First-principles data

HgTl2SiSe4 (I-42m, tetragonal)
functional: r2SCAN+rVV10
volume: 27 Å³/atom

CaLaH3F2 (P-4m2)
functional: GGA-PBEsol
volume: 12 Å³/atom